{"formula": "HfO₂", "sg": "Pca2₁, No. 29", "case": "titanium–strontium complex (Ti_Hf–Sr_Hf), minimum-energy configuration at every charge state", "xc": "DD-r2SCAN", "remark": "not checked against measurements", "lowest principal value of the elastic dipole tensor for q = -2, EF = E_VBM (positive = expansive) [eV]": 11.3, "middle eigenvalue of the elastic dipole tensor, charge state -2, EF at the valence band maximum (positive for lattice expansion) [eV]": 14.4, "maximum eigenvalue of the elastic dipole tensor Pij for q = -2 and EF = E_VBM (positive = expansive) [eV]": 24.2}
{"formula": "F-doped Σ5 (310)[001] symmetric tilt grain boundary in fcc Al", "case": "occupying Al lattice sites, 3.96 solutes per nm²", "xc": "LAK + Landauer transport", "remark": "the same calculation in r2SCAN missed its lab check on pure metals' clean boundaries; the solute changed the boundary's structure; may not be converged", "RA_doped − RA_clean [fΩ m²]": 0.477, "specific resistance [fΩ m²]": 0.828, "mean electron reflectance [%]": 53.9, "Landauer–Büttiker conductance per unit area [×10¹⁵ S/m²]": 0.6508}
{"formula": "cation-codoped polar orthorhombic ZrO₂ containing Si (3.12% of cation sites) and Sn (3.12% of cation sites)", "case": "mechanically free, single Zr₃₀SiSnO₆₄ SQS, monodomain, long axis as 1, polarization as 3, sign of P taken from the fluorite reference", "xc": "DFT-LDA", "remark": "not checked against measurements", "elastic constant C44 [GPa]": 80, "elastic constant C55 [GPa]": 75, "elastic constant C66 [GPa]": 113}
{"formula": "fluorinated (0001)-oriented α-phase Al₂O₃ with 15.3 bridging F nm⁻², loaded with 2.9 HF nm⁻²", "case": "surface area of 1.37 nm² per cell", "xc": "r2SCAN+rVV10", "remark": "a rebuilt layer, which a real surface needn't reach", "⟨q_Bader⟩, added F, CN_Al = 2 [e]": -0.90, "average F–Al bond length of added F bonded to 2 Al [Å]": 1.829}
{"formula": "distorted cubic TaN(100) without adsorbates", "case": "C atom (bonded to 3 F and C) of intact adsorbed CF3COOH, adsorbed at a surface density of 0.65 × 10¹⁴ per cm²", "xc": "r2SCAN+rVV10", "remark": "the thin slab distorts; the surface is metastable, as it has a lower form", "smallest bond length d(C–F) [Å]": 1.34, "largest bond length d(C–F) [Å]": 1.35, "C-C bond distance [Å]": 1.52, "Δz above the uppermost heavy atom of the adsorbate-free surface [Å]": 2.7}
{"formula": "cubic Y₂O₃", "sg": "Ia-3, No. 206", "case": "silicon–calcium complex (Si_Y–Ca_Y), charge -1, spin 1/2, on the Y site with 6 O at a mean 2.28 Å and the Y site with 6 O at a mean 2.28 Å, about C1 symmetry, nucleus: O with 1 Si at 1.66 Å and 3 Y at 2.52 to 2.68 Å, 2.66 Å from the atom with the most spin", "xc": "hybrid DFT (HSE06)", "remark": "this charge is never the stable one", "isotropic hyperfine interaction with the oxygen-17 nucleus [MHz]": -33.5, "A_dip(¹⁷O) (A∥ = A_iso + 2A_dip) [MHz]": -1.86, "¹⁷O quadrupole coupling constant [MHz]": -4.01, "η": 0.29, "Voronoi atomic spin population ρ [electrons]": 0.050, "s-orbital spin population in the atom's PAW sphere [electrons]": 0.004}
{"formula": "HfZrO₄", "sg": "Pc, No. 7", "case": "titanium–nitrogen complex (Ti_Hf–N_O), polar orthorhombic phase, Hf and Zr in alternate (001) planes, charge +1, on the O site with 2 Hf at 2.04 to 2.14 Å and 1 Zr at 2.17 Å, atom: N with 1 O at 1.51 Å, 1 Ti at 2.09 Å, 1 Hf at 2.18 Å and 1 Zr at 2.32 Å, part of the defect", "xc": "HSE06 ΔSCF on r2SCAN geometries", "remark": "such values missed their lab check", "N 1s XPS chemical shift vs. N on the O site (q = -1) [eV]": 2.81}
{"formula": "β-Si₃N₄(0001) surface terminated with 6.0 OH and 6.0 NH per nm²", "case": "band of the bend of NH bonded to two Si (mixed with the antisymmetric Si-N stretch of NH bonded to two Si; one mode per cell) at the reacting site after the step O-H* + Hf(NMe2)4 → O-Hf(NMe2)3* + HNMe2, in-plane cell area of 1.5 nm²", "xc": "r2SCAN+rVV10", "remark": "such values missed their lab check in r2SCAN+rVV10; the product may have lower forms", "harmonic normal-mode frequency [1/cm]": 1170, "ω_harm (D in place of H) [1/cm]": 1030}
{"formula": "a Ga dangling bond (backed by three N) near the interface of SiO2 on the polar faces of GaN", "case": "0.7 Å into the GaN from interface 1, the Ga face, (0001), of GaN against SiO2, total charge 0, reaction: among the atoms of Ga-H + NH3, a step that breaks Ga-H and N-H and forms Ga-N and H-H", "xc": "r2SCAN+rVV10", "remark": "one path at one site in one model; not checked against measurements", "total-energy change from initial to final state [eV]": 1.22}
{"formula": "SiO₂-covered Si(110)", "case": "O atom (bonded to 2 Si at 1.60 to 1.72 Å with an angle of 138°; 3.4 Å from the defect's centre; 0.1 Å into the amorphous SiO2 from the interface) at interstitial H (charge -1; 2.6 Å into the Si from the interface) in a stack", "xc": "PBEsol ΔSCF on HSE06 geometries", "remark": "atoms' shifts narrowly missed their lab check; one small model of the interface", "O 1s core-level shift relative to the same atom in the defect-free structure [eV]": -1.07, "initial-state O 1s binding energy shift relative to the same atom in the defect-free structure [eV]": -0.93, "ΔEB^final(O 1s), screening term only, vs. the same atom without the defect [eV]": -0.14}
{"formula": "hexagonal wurtzite AlN with 2.08% anion-site P doping", "case": "mechanically free, Al₄₈PN₄₇ cell, lowest of the unconstrained pathways found for reversing the polarization of 48 formula units", "xc": "r2SCAN+rVV10", "volume per cation at the transition state [Å^3]": 21.46, "c/a ratio in the transition-state geometry": 1.616, "calculated energy band gap (at the transition state) [eV]": 3.8}
{"formula": "aqueous [Hf(C4H6NO4)(OH)3(H2O)2]", "case": "distorted octahedral, singlet, ligand bound by 1 carboxyl O, protonated at amine N; ligand, in any protonation state: L-aspartate", "xc": "ωB97M-V/SMD//B3LYP-D4 with no outer waters", "Wiberg bond index between Hf and the carboxyl O of the ligand": 0.45, "lowest Wiberg index between hafnium and a hydroxo ligand": 0.84, "greatest Wiberg bond index from Hf to a hydroxido ligand": 0.85, "lowest Hf–OH2 Wiberg bond index": 0.30, "maximum Hf–OH₂ Wiberg bond index": 0.33}
{"formula": "GaN", "case": "hydrogen–beryllium complex (Hᵢ–Be_Ga), minimum-energy configuration at every charge state", "xc": "DFT (r2SCAN)", "remark": "not checked against measurements", "P_min (q = 0), lowest principal value of the elastic dipole tensor Pij (P > 0 for expansion) [eV]": -5.6, "median of the three elastic dipole tensor eigenvalues for the defect with charge 0 (positive when the crystal tends to expand) [eV]": -5.6, "elastic dipole tensor, max. principal value (q = 0, > 0 for expansion) [eV]": 4.7}
{"formula": "an α-In2Se3-type monolayer of Al2Se3 in its polar form", "case": "the polar form is taken with its fourfold metal below and sixfold above, in an applied vertical field D/ε0, positive upward, atoms held fixed", "xc": "r2SCAN+rVV10", "remark": "not checked against measurements", "calculated band-gap energy at 2 V/nm [eV]": 1.938}
{"formula": "initially bare Mo(100), after adsorbing 2.5 H per nm²", "case": "0.79 nm² cell", "xc": "r2SCAN+rVV10", "remark": "r2SCAN+rVV10's magnetism here may be an artefact", "avg. Bader partial charge prior to modification, surface Mo binding 1 added H [e]": -0.10, "q_Mo from Bader analysis, averaged over surface Mo with 1 bonded added H, after modification [e]": 0.17, "mean d(Mo–Mo) of intact back bonds, pre-modification, surface Mo receiving 1 added H [Å]": 2.713, "mean d(Mo–Mo) of intact back bonds, post-modification, surface Mo with 1 added H [Å]": 2.808}
{"formula": "amorphous In-Ga mixed oxide with a molar In-to-Ga ratio of 3:1", "case": "O atom (bonded to 3 In and 1 Ga at 1.89 to 2.33 Å), quenched sample no. 7, free of defects", "xc": "HSE06 on r2SCAN geometries", "remark": "such values missed their lab check; a learned potential made the glass", "¹⁷O quadrupolar coupling constant C_Q [MHz]": -3.28}